- SrAg2FeF8 (P2/m): r2SCAN+U hole eff. mass (b direction) 5.6 m₀, [101] hole mass 11 m₀